HSE run on monoclinic Ta5Co (No. 10) finished: net spin moment = 0.13 μ_B/atom
GGA-PBEsol run on tetragonal Ga5NAs4 (No. 82) finished: transverse sound velocity vt of the polycrystalline aggregate = 2.971 km s⁻¹, elastic Debye temperature θD = 363.3 K
PET-OMAD-S (machine-learned potential) run on M'-LuTaO4 (P2/c) finished: Poisson's ratio (Hill) = 0.307, polycrystalline longitudinal elastic wave velocity vl = 4.573 km s⁻¹, transverse sound velocity vt of the polycrystalline aggregate = 2.415 km s⁻¹, elastic Debye temperature θD = 346.6 K
GGA-PBEsol run on Al4P2AsSb (I-42m) finished: theoretical VBM–CBM gap = 0.82 eV
GGA-PBEsol run on rhombohedral CuAuSn (No. 166) finished: near-Fermi-level density of states (DOS, window half-width ≈ 0.2 eV) = 0.342 states/eV per atom, ħω_p (directional average) = 7.072 eV, in-plane Drude plasma frequency = 7.540 eV, c-axis Drude plasma frequency = 6.025 eV, ρ × λ (directional average) = 10.49 10⁻¹⁶ Ω m², ab-plane ρ × λ = 9.464 10⁻¹⁶ Ω m²
GGA-PBEsol run on rhombohedral ScAl2CNO (No. 166), uniaxial [11-20] strain of -3% finished: theoretical VBM–CBM gap = 0.00 eV
r²SCAN run on monoclinic Sc2MoAl2Ga (No. 12), strained +1.8% in shear between [010] and [100] finished: softest optical mode frequency at q = 0 (negative if unstable) = 130.9 cm^-1
r²SCAN run on rhombohedral ordered Cd0.5Hg0.25Mg0.25S (No. 160) finished: E_form = -0.85 eV/atom
GGA-PBEsol run on InGaAl2N4 (P-42m), +2.4% biaxial strain in the (110) plane, other dimensions held finished: theoretical direct gap Eg,dir = 1.521 eV
GGA-PBEsol run on tetragonal Hf4RhAg (No. 123) finished: near-Fermi-level density of states (DOS, window half-width ≈ 0.2 eV) = 0.538 states/eV per atom, G_Hill = 58.89 GPa, Young's modulus (Voigt–Reuss–Hill average) = 154.9 GPa, second-order elastic constant C11 = 210.5 GPa, second-order elastic constant C12 = 105.0 GPa, second-order elastic constant C13 = 113.5 GPa
GGA-PBEsol run on Mg2CdZnO4 (P-4m2) (remark: doubtful) finished: hole effective mass (harmonic mean over directions) = 0.705 mₑ
PET-OMat-S (machine-learned potential) run on LiSnP (P63mc) finished: E_form = -0.14 eV/atom